Computed values

With PBEsol, we obtain for hexagonal molybdenum phosphide MoP (P6̄m2) (+3% biaxial strain in the (11-20) plane, other dimensions held) a density of states within about 0.2 eV of the Fermi energy of 0.420 states/eV per atom, a Fermi velocity averaged over the Fermi surface of 5.880 10⁵ m/s, a strain energy per atom of 44.77 meV per atom and an average in-plane stress (tensile positive) of 15.79 GPa.
With HSE06, we obtain for RaAu2Br6 (Immm) (remark: doubtful: it relaxed to a cell whose proportions differ from the given one's by over 8%) a density of states within about 0.2 eV of the Fermi energy of 0.106 states/eV per atom.
With LDA, we obtain for tetragonal Hf-Ir-Cu compound HfIr₂Cu (P4/mmm) a density of states within about 0.2 eV of the Fermi energy of 0.769 states/eV per atom, a Fermi velocity averaged over the Fermi surface of 3.256 10⁵ m/s, a Hill shear modulus of 118.9 GPa, a VRH Young's modulus of 310.6 GPa, a C11 of 389.8 GPa and a C12 of 192.2 GPa.
Calculations on orthorhombic Sc₃As₂S (Immm) (-2% biaxial strain in the (100) plane) with r²SCAN (remark: doubtful: the average over energy may be far from the value at the Fermi level itself, and can even change the other way) yield a density of states within about 0.2 eV of the Fermi energy of 0.286 states/eV per atom.
With PBEsol, we obtain for rhombohedral ruthenium copper bismuth oxide RuCuBi₂O₆ (R3) (remark: not the ground state) a density of states within about 0.2 eV of the Fermi energy of 0.604 states/eV per atom, a spin polarization near the Fermi level of -14.42 %, a Hill shear modulus of 26.08 GPa, a VRH Young's modulus of 69.83 GPa, a C11 of 191.6 GPa and a C12 of 148.2 GPa.
With LDA, we obtain for tetragonal Ca-Al-In compound CaAlIn (I4/mmm) a density of states within about 0.2 eV of the Fermi energy of 0.486 states/eV per atom.
With optB88-vdW, we obtain for B2 AlNi (+2.25% shear strain between [001] and [110]) a density of states within about 0.2 eV of the Fermi energy of 0.412 states/eV per atom, a Fermi velocity averaged over the Fermi surface of 7.144 10⁵ m/s, a strain energy per atom of 2.153 meV per atom and a shearing stress (τ) of 2.544 GPa.
Calculations on orthorhombic Ta-V compound TaV₅ (Cmmm) (on the lattice of TaW5) with optB88-vdW yield a density of states within about 0.2 eV of the Fermi energy of 2.005 states/eV per atom.
Calculations on Zr2CuAs4 (P-4m2) (+1.5% biaxial strain in the (001) plane, other dimensions held) with PBEsol yield a density of states within about 0.2 eV of the Fermi energy of 0.251 states/eV per atom, a strain energy per atom of 6.959 meV per atom and an average in-plane stress (tensile positive) of 4.037 GPa.
Calculations on hexagonal Ti-Ag-Ni-Al compound Ti₂AgNiAl₂ (P6̄m2) with OFR2 yield a density of states within about 0.2 eV of the Fermi energy of 0.909 states/eV per atom.
With HISS+SOC, we obtain for orthorhombic ordered Mg₀.₅Zn₀.₅Cu (Cmmm) (on the lattice of MgPd2Zn) a density of states within about 0.2 eV of the Fermi energy of 0.211 states/eV per atom and a Fermi velocity averaged over the Fermi surface of 14.40 10⁵ m/s.
With AM05, we obtain for tetragonal cesium fluoride CsF₂ (I4/mmm) (+1.8% shear strain between [110] and [001]) a density of states within about 0.2 eV of the Fermi energy of 0.590 states/eV per atom and a Fermi velocity averaged over the Fermi surface of 3.955 10⁵ m/s.
With HISS, we obtain for tetragonal V-Ni-Bi compound VNi₆Bi (P4/mmm) (-3% biaxial strain in the (001) plane, other dimensions held) a density of states within about 0.2 eV of the Fermi energy of 0.431 states/eV per atom, a strain energy per atom of 32.23 meV per atom and an average in-plane stress (tensile positive) of -15.68 GPa.
Calculations on tetragonal ordered ScTe₀.₅Se₁.₅ (P4̄m2) (on the lattice of Y2TeSe3) with r²SCAN yield a density of states within about 0.2 eV of the Fermi energy of 0.236 states/eV per atom.
Calculations on orthorhombic Sr-Cd-Zn-In compound SrCdZn₂In (Imm2) with AM05 yield a density of states within about 0.2 eV of the Fermi energy of 0.453 states/eV per atom.
Calculations on Au2Cd3 (P-3m1) with PBEsol yield a density of states within about 0.2 eV of the Fermi energy of 0.333 states/eV per atom.